Within r2SCAN+rVV10 and r2SCAN, Mg2ZnTe3 [Cc] is found to have a hole polaron effective mass of 0.90 m₀.
Within r²SCAN, Zr2Pt2AlSb [I-42d] is found to have a hole polaron effective mass of 2.4 m₀.